Simulation summary

clean monoclinic ZrO2(-111) slab, C atom (bonded to 3 H and Ga; one of 2 alike) of intact adsorbed GaMe3, adsorption density 0.75 nm⁻² | PBEsol ΔSCF on r2SCAN+rVV10 geometries (remark: its lab check passed, but had no case like this) | binding energy E_b of the carbon 1s level with respect to the vacuum level of the surface without adsorbates (calibrated to one measured line): 288.62 eV